Calculations on VAl$_2$S$_4$ (Pnma) with HSE06 hybrid DFT yield a theoretical minimum direct band gap of 2.83 eV.
With HSE06 hybrid DFT, we obtain for ordered Ge$_{0.125}$Si$_{0.875}$ (Pmn2$_1$) a theoretical E$_{gap}$ of 0.84 eV.
Calculations on α′-gallium sesquisulfide (Cc) with r2SCAN+rVV10 yield a mass per unit volume of 3.65 g cm⁻³, an energy relative to the most stable decomposition products of -36 meV/atom and an atomization energy per atom of 3.87 eV/atom. Experimentally, it has a density of 3.77 g/cm³ (monoclinic, wurtzite superstructure) and a cohesive energy of 3.92 eV per atom (heats of formation).
Calculations on Mg2ScAl5Te5S6 (R-3m) with HSE06+D3 yield a net spin moment of 0.00 μB/atom.
Calculations on Pt$_4$Pd$_4$Rh$_4$Li$_4$Ge$_3$Si$_3$ (C2/m) with r2SCAN+rVV10 yield an E$_{form}$ of -0.69 eV/atom.
With r2SCAN meta-GGA, we obtain for Be$_7$Co$_4$Ti$_3$Si (Immm) a net spin moment of 0.00 μB/atom.
Calculations on selenium(IV) oxide (Pbcm) with r2SCAN+rVV10 yield a net spin moment of 0.00 μB/atom.
With r2SCAN+rVV10, we obtain for the (01-18) SnONH surface (R3m) (remark: may be polar) a surface energy σ of 1.06 J/m².
With GGA-PBEsol, we obtain for Ta$_6$CN$_2$ (P312) a G-modulus of 162 GPa and a tensile modulus of 412 GPa.
With the study of adsorption in HSE06 (starting from r2SCAN's structures), we obtain for the (001) Cu$_5$S$_3$ surface (C2/m) (remark: on one of two sides that nearly tie) a HSE06-calculated hydrogen adsorption energy ΔE_H of -0.23 eV.
Calculations on the (102) surface of TlIn3P4 (I-42m) with r2SCAN+rVV10 yield a surface energy σ of 0.79 J/m².
Calculations on Be$_5$Zn$_2$Hg$_3$Te$_{10}$ (I-42d) with r2SCAN meta-GGA yield a G-modulus of 27 GPa and a tensile modulus of 70 GPa.